CdSiP2 (I-42d), -1% biaxial strain in the (001) plane by DFT-PBEsol -> strain energy per atom 1.475 meV per atom, mean in-plane stress σ_∥ (positive = tensile) -1.072 GPa
Zr2Sn3S10 (P-3m1, No. 164) by MACE-MPA-0+D3(BJ) (machine-learned potential) -> min. optical phonon freq. at Γ (imag. as negative) 18.36 cm^-1
τ-MnAl (P4/mmm, No. 123), +1% [100] uniaxial strain by HISS -> calculated E_g 0.0 eV
SnGe3O6 (R3, No. 146), at a pressure of 1.5 GPa by SCAN0 -> calculated E_g 4.7 eV
BaIrNiZn (R3m, No. 160) by DFT-r2SCAN -> bulk resistivity at room temperature 33 μΩ cm
MgY2Ag (Fm-3m, No. 225) by PET-OMat-S (machine-learned potential) -> atomic volume 26 Å³/atom
Mg3Y6Al2In (Immm) by DFT-r2SCAN -> longest Mg bond length in the first coordination shell 3.233 angstrom
In3Ga2Al2As7 (I-4m2, No. 119) by PET-OMAD-S (machine-learned potential) (remark: without LO-TO splitting) -> highest-frequency Γ mode without LO–TO splitting 359 cm^-1